TASK predicts that substitutional carbon (C_O) with additional hydrogen near the a-Al2O3/a-InGa3Zn2O8 heterointerface (1.8 angstroms inside the InGa3Zn2O8 (amorphous) from interface 1) (remark: one site in one model; a metastable level in HSE06; the glass itself may hold the carrier; includes a wider rearrangement of the stack; the same calculation in HSE06 missed its lab check) has an ε(0/-1) − E_VBM, a-InGa3Zn2O8 of 1.95 eV.
HISS predicts that oxygen interstitial close to the amorphous HfO2/amorphous InGa3Zn2O8 interface (a-HfO2 side, 3.1 Å from interface 1, nearest neighbors 1 Hf and 2 O (q = +2), 4 Hf (q = -2)) (remark: one site in one model; the defect moves or rebonds away from this site; its depth differs with its charge; the same calculation in HSE06 missed its lab check) has an ε(+2/+1) − E_VBM, a-InGa3Zn2O8 of 2.01 eV.